Calculated properties

rhombohedral ZnInGaO4 [R3m], Zr dopant on a Zn site, ordered host, defect in charge state +2
functional: HSE06
remark: its small supercell probably lowers the symmetry
on-site force constant of Zr (softest direction): 28.4 eV/Å²
on-site force constant of Zr (intermediate direction): 30.6 eV/Å²
on-site force constant of Zr (stiffest direction): 30.6 eV/Å²

cubic AlP, Zr dopant on an Al site, charge state +1
functional: r²SCAN
on-site force constant of Zr (in any direction): 14.2 eV/Å²

zinc-blende BAs, Zr dopant on a B site, relaxed off-site Zr configuration, +1 charge state
functional: r²SCAN
on-site force constant of Zr (softest direction): 7.6 eV/Å²
on-site force constant of Zr (intermediate direction): 25.9 eV/Å²
on-site force constant of Zr (stiffest direction): 25.9 eV/Å²

3C-SiC [F-43m], Zr dopant on a C site, net charge +2, off-centre Zr in the optimised geometry, akin to an interstitial with an adjacent vacancy
functional: PBEsol
remark: from a small supercell, whose images affect the defect strongly
on-site force constant of Zr (softest direction): 24.0 eV/Å²
on-site force constant of Zr (intermediate direction): 35.3 eV/Å²
on-site force constant of Zr (stiffest direction): 35.3 eV/Å²

beta-Si3N4, Zr dopant on a Si site, zero net charge
functional: r²SCAN
on-site force constant of Zr (softest direction): 26.2 eV/Å²
on-site force constant of Zr (intermediate direction): 32.5 eV/Å²
on-site force constant of Zr (stiffest direction): 39.8 eV/Å²

GaAs, Zr dopant on a Ga site, charge state +1
functional: PBEsol
remark: from a small supercell, whose images affect the defect strongly
on-site force constant of Zr (in any direction): 12.5 eV/Å²

AlN, Zr dopant on an Al site, charge state +1
functional: HSE06
on-site force constant of Zr (softest direction): 25.2 eV/Å²
on-site force constant of Zr (intermediate direction): 32.7 eV/Å²
on-site force constant of Zr (stiffest direction): 32.7 eV/Å²

InAs, Zr dopant on an In site, charge state +1
functional: HSE06
on-site force constant of Zr (in any direction): 11.8 eV/Å²

monoclinic ZrO2 [P21/c]
functional: r²SCAN
on-site force constant of Zr (softest direction): 21.6 eV/Å²
on-site force constant of Zr (intermediate direction): 22.9 eV/Å²
on-site force constant of Zr (stiffest direction): 23.0 eV/Å²